Computed values

B2 TiZn (space group Pm-3m), neutral Ti vacancy, 32-atom cell, Zn-rich by MACE-MPA-0 (machine-learned potential) -> formation enthalpy 1.25 eV
AsCrP (space group No. 12), neutral P_{As} center, 36-atom cell, from the pure elements by SevenNet-l3i5 (machine-learned potential) -> formation enthalpy -0.37 eV
GeN4Si2 (space group No. 6), neutral V_{N} center (site 5 of 8), 28-atom cell, from the pure elements by PBEsol (remark: doubtful) -> formation enthalpy 5.56 eV
N4OSeSi4 (space group No. 8), neutral V_{Si} center (4-fold site), 30-atom cell, from the pure elements by PBEsol -> formation enthalpy 12.44 eV
alumina (Al2O3) (space group No. 148), neutral V_{Al} center (site 1 of 3), 70-atom cell, O-rich by LDA (remark: doubtful: it includes the strain energy of another functional's geometry) -> formation enthalpy 4.57 eV
B4TaZr (space group No. 191), neutral O_{i} center, 24-atom cell, from the pure elements by PBEsol -> formation enthalpy 1.74 eV
AlAs6Ga7P2 (space group No. 146), neutral V_{As} center (next to 1 Al and 3 Ga), 32-atom cell, from the pure elements by PBE (remark: doubtful: it includes the strain energy of another functional's geometry) -> formation enthalpy 1.82 eV
Cd6S3SeTe2 (space group No. 156), neutral V_{Te} center (site 1 of 2), 36-atom cell, from the pure elements by PBE+D3(BJ) (remark: doubtful: it includes the strain energy of another functional's geometry) -> formation enthalpy 0.60 eV
Mo2SeTe3 (space group No. 156), neutral Se_{Mo} center (next to 3 Se and 3 Te), 24-atom cell, from the pure elements by rVV10 -> formation enthalpy 4.15 eV
zinc-blende aluminum antimonide, neutral Sb_{Al} center, 54-atom cell, Sb-rich by PET-OMat-S (machine-learned potential) -> formation enthalpy 1.17 eV
LiBa3Ru2O9 (space group P63/mmc), neutral O vacancy (6-fold site), 30-atom cell, from the pure elements by PBE (remark: not the ground state) -> formation enthalpy 2.23 eV
BaHf2O6Sr (space group No. 65), neutral V_{Hf} center, 30-atom cell, from the pure elements by PBE -> formation enthalpy 16.22 eV